crystal & symmetry & system & method & remark & result \\
\hline
a-InGaZnO (In:Ga:Zn = 4:2:3) with one O atom replaced by N & - & O site, original bond lengths Ga–O 1.88 Å, Zn–O 2.05 and 2.06 Å, In–O 2.41 Å & HISS & a learned potential made the glass; not checked against measurements, and a related check on crystals missed; one site in one model & O vacancy filling energy relative to ½N$_2$ (q = 0 empty, q = -1 filled, E$_F$ at the CBM, negative if exothermic) -1.27 eV; O vacancy filling energy relative to ½N$_2$ (q = +2 empty, q = -1 filled, E$_F$ at the CBM, negative if exothermic) -2.58 eV \\
the reaction 3/2 [RhCl3]2(g) + 7 SiH4(g) → Rh3Si4(s) + 3 SiHCl3(g) + 25/2 H2(g) & - & - & ωB97M-V with measured sublimation enthalpies and rev-vdW-DF2's formation energy of the solid & this method missed its lab check & enthalpy of reaction at 298 K -20.57 eV \\
bare C54-phase TiSi$_2$(001) & - & reaction aniline → NHPh* + H* (by N-H scission, with further changes of bonds), 1.57 nm² surface unit cell, gas-phase pressure of 10 Pa & transition-state theory on rev-vdW-DF2//r2SCAN+rVV10 & this method missed its lab check on sticking probabilities; assumes that the H is carried off; includes a rearrangement of the surface; other bonds change too; the slab has a lower form & log10 of the site-normalized net reaction rate in s⁻¹ at 150 °C, with competing channels neglected 3.2; log10 of the site-normalized net reaction rate in s⁻¹ at 250 °C, with competing channels neglected 4.2; log10 of the site-normalized net reaction rate in s⁻¹ at 350 °C, with competing channels neglected 4.0; log10 of the site-normalized net reaction rate in s⁻¹ at 450 °C, with competing channels neglected 3.5 \\
hydrogenated amorphous silicon carbide (SiC:H) with 42% H (modelled as Si40C44H60) & - & one triplet O2 molecule, at one cell's bottleneck, centred 1.3 Å from the nearest atom of the undisturbed glass, closest contact O to H 2.06 Å & r2SCAN+rVV10 & the glass is a bond-switching model; the search can miss sites where the gas takes an electron or reacts & hop distance over the barrier 7.2 Å; Δr$_{max}$ of the glass atoms (initial to final state of the jump) 0.5 Å; E$_{TS}$ − E(shallower site) for that single hop at coarser settings 0.87 eV; energy barrier for that single jump from its lower-energy side at coarser settings 1.01 eV \\
single gas-phase pair of neutral He and Re atoms & - & spin treatment: unrestricted, state: lowest found & scalar-relativistic PBE0 & unlike r2SCAN's & net number of unpaired electrons at 1.5 Å 3 \\
PdAl & P213 & 0.2 at.% excess Al & PBEsol + transition-state theory with r2SCAN vibrations & the same calculation in r2SCAN missed its lab check on diffusion in compounds & -d ln D/d(1/k$_{BT}$) at 300 °C, D being the net-transport (not tracer) diffusivity of Al 3.15 eV; log₁₀(D / cm² s⁻¹) for net Al transport at 100 °C (non-tracer) -43.4; log₁₀(D / cm² s⁻¹) for net Al transport at 300 °C (non-tracer) -28.7; log₁₀(D / cm² s⁻¹) for net Al transport at 400 °C (non-tracer) -24.6 \\
sphalerite ZnSe & - & point defect P$_{i}$ & DFT (r2SCAN) & - & d$_{min}$(P–Se), q = +3 2.33 Å; d$_{min}$(P–Se), q = +2 2.28 Å; d$_{min}$(P–Zn), q = +1 2.22 Å; d$_{min}$(P–Se), q = 0 2.20 Å; d$_{min}$(P–Zn), q = -1 2.24 Å \\
W-for-In substitution in the near-interface region of an a-Al$_2$O$_3$/bixbyite In$_2$O$_3$(001) stack & - & in bixbyite In$_2$O$_3$, 3.7 Å from interface 1 & hybrid DFT (HSE06) & one site in one model; this method missed its lab check & +3/+2 transition level above the VBM of bixbyite In$_2$O$_3$ 2.42 eV \\
amorphous SiO$_2$ with 4.1 OH/nm² & - & reaction O-[C3H9Si]* + InMe3 → O-InMe2* + [C3H9Si]Me (InMe3 = trimethylindium) at a full inhibitor layer of (dimethylamino)trimethylsilane (bound by SiMe3(NMe2) + H* → SiC3H9* + C2H7N; 2.8 per nm²), 1.45 nm² surface unit cell, gas-phase pressure of 10 Pa & transition-state theory on optB88-vdW//r2SCAN+rVV10 & not checked against measurements; one patch of a glass that a learned potential made; the slab has a lower form; with estimated vibrations & log10 of the site-normalized net reaction rate in s⁻¹ at 150 °C, with competing channels neglected -20.9; log10 of the site-normalized net reaction rate in s⁻¹ at 250 °C, with competing channels neglected -17.5; log10 of the site-normalized net reaction rate in s⁻¹ at 350 °C, with competing channels neglected -15.1 \\
N-Si2Ga dangling bond near the polar GaN/Si$_3$N$_4$ interfaces & - & a-Si$_3$N$_4$/GaN(0001) Ga-face, interface 1, 1.1 Å into the a-Si$_3$N$_4$ & HISS & one site in one model; the same calculation in HSE06 missed its lab check & energy of the +1/0 transition level relative to the valence-band edge of GaN 1.57 eV; energy of the 0/-1 transition level relative to the valence-band edge of GaN 1.92 eV \\
Si$_2$N$_2$O & Cmc2$_1$, No. 36 & nearest-neighbor N$_{O}$–Vac$_{O}$ pair, charge +2, spin 1/2, about Cs symmetry, nucleus: Si with 1 O at 1.62 Å and 3 N at 1.71 to 1.73 Å, 3.88 Å from the atom with the most spin, mean of 2 alike & r2SCAN on HSE06 geometries & the isotropic part lacks core polarization & ²⁹Si Fermi contact term 1.88 MHz; axial spin-dipolar term b of the ²⁹Si A-tensor (A∥ = a$_{iso}$ + 2b) -0.31 MHz \\
Cl-terminated Si(100)-(2×1), one Cl per dimer atom & - & etch step (*Ge)2SiCl2 + HCl(g) → (*Ge)SiCl3 + *GeH (HCl breaking the Si-Ge back bond; once the site has reacted with 1 Cl2; Ge in place of two of the site's Si neighbours), 1.18 nm² surface cell & rev-vdW-DF2//r2SCAN+rVV10 & not checked against measurements; includes the strain of a crowded layer & E$_{ads}$ before reaction (negative = bound) -0.16 eV; energy of reaction, separated reactants to product -0.03 eV; E$_{rxn}$ at the lowest-energy site found, separated reactants → product -0.83 eV \\
reaction Ba(OH)$_2$(g) → Ba(OH)(g) + OH(g) & - & - & ωB97M-V//ωB97X-D3(BJ) & not checked against measurements & bond cleavage energy at 0 K 4.58 eV \\
HfI4 adsorbed on hydroxylated monoclinic HfO2(-111), with 2.3 terminal OH and 2.3 bridging OH per nm² & - & coverage 0.76 per nm², intact & ωB97M-V//r2SCAN+rVV10 & not checked against measurements; at best metastable, as a reacted form is lower in r2SCAN+rVV10; a bond of the surface opens & binding energy to the surface (negative if bound) -3.24 eV \\
the reaction cyclo[CH2CH2CH2CH2CH]* → cyclo[CH2CH2CH2CHCH]* + H* on Ir(211) & - & - & harmonic transition-state theory on optB88-vdW//rev-vdW-DF2 & the same calculation in rev-vdW-DF2 missed its lab check on barriers & log10 k$_{fwd}$ (s⁻¹) at 200 °C 13.0; log10 k$_{fwd}$ (s⁻¹) at 300 °C 13.0; log10 k$_{fwd}$ (s⁻¹) at 400 °C 13.0; log10 of the reverse rate coefficient in s⁻¹ per surface site at 300 °C, for unit coverages of the reacting species 4.7 \\
elementary step WCl$_5$* + Si* → WCl$_4$* + SiCl* on W(110) & - & - & RPBE//rev-vdW-DF2 & a lower minimum lies just before the saddle; only an estimate, as no saddle converged & E$_a$ relative to separately adsorbed reactants 0.88 eV \\